Simulation summary

compound; space group; case; method; remark; result
reaction Rh(Cp)* + O* → Rh* + cyclo[CH(O)CHCHCHCH]* on Rh(100); -; -; harmonic transition-state theory on rev-vdW-DF2; this method missed its lab check on barriers; "log10 of the forward rate constant in s⁻¹ (200 °C, per site at unit coverages) -7.0; log10 of the forward rate constant in s⁻¹ (300 °C, per site at unit coverages) -3.8; log10 of the forward rate constant in s⁻¹ (400 °C, per site at unit coverages) -1.5; log10 of the backward rate constant in s⁻¹ (300 °C, per site at unit coverages) 1.5"
an O vacancy in amorphous In-Mg-Zn oxide (In:Mg:Zn = 3:1:2); -; mean over sites, Fermi level at the conduction band minimum, against ½O2; HSE06 (relaxed in HSE06); "a learned potential made the glass; not checked against measurements; some of its traps are shallow in r2SCAN, and may ionise in a larger cell"; formation energy (charge 0) 3.19 eV
aqueous [Ce(C6H6O7)(H2O)5]²⁺; -; "square antiprismatic, singlet, ligand bound by 1 alcohol O and 2 carboxyl O, protonated at carboxyl O ×2; ligand, in any protonation state: citrate"; B3LYP-D4/C-PCM with 12 explicit outer waters; -; "mean bond length from Ce to the ligand's alcohol O 2.087 Å; mean bond length from Ce to the ligand's carboxyl O 2.421 Å; mean bond length from Ce to water 2.505 Å; number of hydrogen bonds donated to the outer waters 10; number of hydrogen bonds accepted from the outer waters 7"
product-side complex on the gas-phase ligand-exchange pathway from RuCl4 + AlI3 to RuCl3I + AlClI2; -; singlet spin state; r2SCAN-D4//ωB97X-D3(BJ); "not checked against measurements; a ground state's spin is unsure; spin-contaminated"; enthalpy at 298 K relative to the separated reactants -131.3 kJ/mol
diamond-cubic Ge; Fd-3m; interstitial Ti, at the measured lattice, charge +2, spin 1, about C3v symmetry, nucleus: Ge with 4 Ge at 2.45 to 2.57 Å and 1 Ti at 2.83 Å, 2.83 Å from the atom with the most spin, mean of 3 alike; HSE06; the isotropic part lacks core polarization; "isotropic ⁷³Ge hyperfine coupling a 2.06 MHz; axial ⁷³Ge hyperfine coupling b (A∥ = a + 2b) -0.62 MHz"
ordered Hf0.5Zr0.5O2; Pc, monoclinic; Ta–vacancy complex (Ta_Hf–V_O), polar orthorhombic phase, Hf and Zr in alternate (001) planes, charge -1, on the O site with 2 Hf at 2.12 to 2.24 Å and 2 Zr at 2.15 to 2.26 Å, atom: O with 1 Ta at 1.96 Å and 2 Zr at 2.08 to 2.14 Å, 2.0 Å from the defect; PBEsol ΔSCF on r2SCAN geometries; such values missed their lab check; "core-level O 1s binding-energy shift (relative to the same site in the perfect crystal) 0.38 eV; core-level O 1s binding-energy shift (relative to the mean over O's sites in the perfect crystal) 0.16 eV"
Ti(NMe2)4 adsorbed on GaN(0001), with OH on three in four of the top Ga atoms and H2O on the rest; -; adsorbed as the whole molecule, 0.95 per square nanometre; r2SCAN+rVV10; "the slab has an unscreened polarization field; the surface is metastable, as it has a lower form; at best metastable, as a reacted form is lower in r2SCAN+rVV10"; "shortest hydrogen bond (O-H···N, from the surface's H to the acceptor) 2.23 Å; largest change in Ti-N bond length on adsorption 0.043 Å; largest change in C-N bond length on adsorption 0.011 Å"
zinc-blende gallium monophosphide; -; Mg–vacancy complex (Mg_Ga–V_P), charge +1, spin 1/2, about C3v symmetry, nucleus: Mg with 3 P at 2.46 Å, part of the defect, 3.95 Å from the atom with the most spin; r2SCAN on HSE06 geometries; this charge is never the stable one; "quadrupole coupling eQVzz/h of ²⁵Mg 17.9 MHz; net spin on the atom (in its Voronoi cell) 0.131 electrons"
Si(100)-(2×1):F with one F per dimer atom; -; etch step (*Si)2(*SiF)Si• + SF4(g) → (*Si)2(*SiF)SiF + SF3(g) (the dangling bond taking F from SF4), in-plane cell area of 1.18 nm²; r2SCAN+rVV10; "this method missed its lab check on barriers; semilocal DFT tends to lower or remove radicals' barriers"; "activation barrier (from the adsorbed state) 0.35 eV; transition-state energy (relative to the separated reactants) -0.12 eV; reverse barrier (from an intermediate) 1.95 eV"
antipolar orthorhombic (Pbca) HfO2 with La on 6.25% of the cation sites and H on 3.12% of the anion sites; -; stress-free, one quasi-random Hf30La2O62H2 cell; r2SCAN; not checked against measurements; energy relative to the polar Pca21 phase -8.7 meV per formula unit
hydroxylated bixbyite Y2O3(111), with 3.1 bridging OH per nm²; -; etch step HF(g) → F (on 1 Y) + H (on 1 O) (HF splitting its H-F bond, starting over Y and O), 1.94 nm² cell; ωB97M-V//r2SCAN+rVV10; not checked against measurements; reaction energy (from the separated reactants to the product) -1.94 eV
tetragonal Ti2N (dititanium nitride); P42/mnm, tetragonal; Cl at a vacancy trap on the N sublattice, Cl neighboring 6 Ti, incl. N vacancy formation, μ_Cl from Cl2(g), μ_N from pure N; r2SCAN+rVV10 on rescaled r2SCAN geometries; not checked against measurements; "solution energy (without zero-point energy) 4.13 eV; solution energy (with zero-point energy from r2SCAN) 4.19 eV"
monoclinic zirconium oxide; -; Rh atom occupying a Zr lattice site, charge +2, spin 3/2, about C1 symmetry, nucleus: O with 1 Rh at 2.13 Å and 3 Zr at 2.20 to 2.50 Å, 2.13 Å from the atom with the most spin; r2SCAN on HSE06 geometries; "a lower, rearranged state exists; in a test radical the isotropic part was over 25% off the all-electron value"; "isotropic ¹⁷O hyperfine coupling a -4.51 MHz; axial ¹⁷O hyperfine coupling b (A∥ = a + 2b) -2.37 MHz"
amorphous Sc2O3; -; one He atom; PBE0-D3(BJ) on r2SCAN+rVV10 geometries; "not checked against measurements; a learned potential made the glass; in some cells a lower path may be missing"; "barrier to permeation (highest point of the easiest path through the glass, relative to the free gas, median over 5 cells) 1.67 eV; barrier to diffusion (highest point of the easiest path through the glass, relative to the lowest site, median over 5 cells) 1.10 eV"
hydroxylated α-Al2O3(0001), with 15.3 bridging OH per nm²; -; "band of the Al-O stretch of O bonded to two Al and Hf (mixed with the Hf-O stretch of O bonded to two Al and Hf; one mode per cell) at the reacting site before the step O-H* + O-Hf(OH)3* → (O)2Hf(OH)2* + H2O (earlier: HfCl4 binds at O-H and loses Cl as HCl, then H2O replaces the grafted group's Cl with OH, releasing HCl (three times)), 1.4 nm² cell"; PBEsol; -; mean length of the stretching bonds 1.809 Å
a-In–Ga–Zn–O with cation ratio In:Ga:Zn = 10:1:1; -; Zn atom (bonded to 4 O at 1.95 to 2.12 Å), quenched structure 5, no defects; r2SCAN with semicore states; "such values missed their lab check; a learned potential made the glass"; quadrupole coupling C_Q of ⁶⁷Zn -25.7 MHz
single Cl atom adsorbed on a free-standing 2H-WS2 monolayer at +4% biaxial strain; -; -; rev-vdW-DF2; such values missed their lab check; "transition level above valence band (+1/0) -0.15 eV; transition level below conduction band (+1/0) 1.15 eV; transition level relative to the vacuum level (+1/0) -5.88 eV; transition level above valence band (0/-1) 0.74 eV; transition level below conduction band (0/-1) 0.27 eV; transition level relative to the vacuum level (0/-1) -5.00 eV"
tetragonal Ta4N5 (tantalum nitride); I4/m, tetragonal; Mn_i diffusion; RPBE on r2SCAN geometries; not checked against measurements; "migration barrier (in all three dimensions) 4.27 eV; solution energy at the highest saddle (against bulk Mn) 6.10 eV"
Ga-Zn-O in the amorphous phase (Ga:Zn at. ratio 5:1); -; "O atom (bonded to 3 Ga; 2.61 Å from the defect) at interstitial H (charge -1; as H on metal; nearest metals Ga at 1.6 Å, Ga at 1.7 Å, Ga at 2.8 Å, Ga at 3.0 Å and Ga at 3.1 Å)"; LAK on r2SCAN geometries; "such values missed their lab check; a learned potential made the glass; usually not the lowest form at this charge"; quadrupole coupling C_Q of ¹⁷O 5.27 MHz
the aqueous equilibrium [Sn(HSO4)(H2O)4]⁺ ⇌ [Sn(SO4)(H2O)3] + H2O + H⁺; -; ligand, in any protonation state: sulfate; PBE0-D3(BJ)/SMD//B3LYP-D4 with no outer waters and a literature proton hydration energy; "the same calculation in ωB97M-V/SMD missed its lab check; the method's mean absolute error on like measurements is 4.1 log units"; pKa at 25 °C -5.8
one Ag adatom on the Ir(111) surface biaxially compressed by 1.5%; -; -; r2SCAN+rVV10; this method missed its lab check on metal adatoms; adsorption energy from the free atom (negative if bound) -2.941 eV
amorphous In-Zn oxide (In:Zn = 1:2); -; In atom (bonded to 6 O at 2.15 to 2.38 Å), defect-free, quenched sample 4; LAK on r2SCAN geometries; "such values missed their lab check, which had only other elements; a learned potential made the glass"; quadrupole coupling C_Q of ¹¹⁵In -103 MHz
Pt(111)/Pca2_1-Hf0.5Zr0.5O2(111)/Pt(111) junction in short circuit; -; 6 cation planes thick, ordered alloy, fcc Pt strained to fit the film, abrupt single-domain model, polarization counted from cubic fluorite, with 1/2 H added for each outermost cation at its top interface, polarized away from the top interface; RPBE on r2SCAN+rVV10 geometries; not checked against measurements; out-of-plane electric field in the film (negative if it opposes the polarization) 1.6 MV/cm
H-covered Si(001)-2×1; -; "reaction GeH3SiH3(g) + H* → SiH3* + GeH4(g) (exchange with a surface group; the molecule's Si atom gives one of its own H atoms to the leaving group, and takes the surface's) at a surface Ge atom next to Si, 2.36 nm² cell"; RPBE//r2SCAN+rVV10; not checked against measurements; "activation barrier (from the adsorbed state) 1.61 eV; transition-state energy (relative to the separated reactants) 1.99 eV; reverse barrier (from the adsorbed products) 1.93 eV; overall barrier (largest rise from any state to a later one, desorption included) 1.99 eV"